First-principles data

| Compound | System | Theory | Remark | Formation energy relative to 0.25 perovskite BaTiO$_{3}$ + 0.75 perovskite BaZrO$_{3}$ [meV per formula unit] |
|---|---|---|---|---|
| BaTiO$_{3}$ (perovskite, 8 f.u. cell, 6 Zr in place of Ti) | single SQS, relaxed to zero stress | r2SCAN+rVV10 | not checked against measurements | 29.8 |